Computed values

Q: What does r2SCAN+rVV10 give for a single Cu adatom on Ru(0001) with Ni in a quarter of its top layer (remark: the program warned about an electronic state; the added element's arrangement is assumed)?
A: The dTS(ad–Ru), shortest, lowest-barrier hop is 2.42 Å, the saddle-point height over the outermost atom of the clean surface, lowest-energy hopping path is 1.94 Å, the Bader partial charge at the lowest-barrier hop's transition state is 0.06 e and the adatom spin moment magnitude (Hirshfeld) at the lowest-barrier hopping saddle point is 0.00 μ_B.